DFT results

Crystal	System	Functional	Remark	Isotropic O-17 hyperfine coupling of the atom with the most spin (charge state -1) [MHz]
interstitial oxygen near the interface between amorphous Al₂O₃ and the underlying amorphous InGaZnO₄	3.9 Å into the amorphous InGaZnO4 from interface 1, bonded to 1 Ga + 2 O at charge +2, bonded to 1 Ga + 2 In at charge -2	DFT-HSE06	one site in one model; this method missed its lab check	-47.7
interstitial O near the interface of amorphous Al2O3 on amorphous InGa3Zn2O8	0.9 Å into the amorphous InGa3Zn2O8 from interface 2, bonded to 1 Al + 1 Ga + 1 O at charge +2, bonded to 1 Ga + 1 In + 1 Zn at charge -2	DFT-HSE06	one site in one model; the defect moves or rebonds away from this site; its depth differs with its charge; this method missed its lab check	-54.9
a Ga vacancy with added H near the interface of amorphous SiO2 on amorphous InGaZnO4 (model 2)	2.4 Å into the amorphous InGaZnO4 from interface 1	DFT-HSE06	one site in one model; its depth differs with its charge; this method missed its lab check	-30.2